Calculated properties

r2SCAN+rVV10 gives CoCp2 adsorbed on bare Mo(110) (molecular adsorption, coverage 0.89 nm⁻²) (remark: partly dissociated, with a bond stretched by over 18%) a d_min(Co_ads-Mo_surf) of 2.53 angstrom, a d_min(C_ads-Mo_surf) of 2.22 angstrom, a d_min(H_ads-Mo_surf) of 1.95 angstrom, a largest-magnitude change in Co-C bond length on adsorption (signed) of 1.501 angstrom, a largest-magnitude change in C-H bond length on adsorption (signed) of 0.115 angstrom and a largest-magnitude change in C-C bond length on adsorption (signed) of 0.105 angstrom.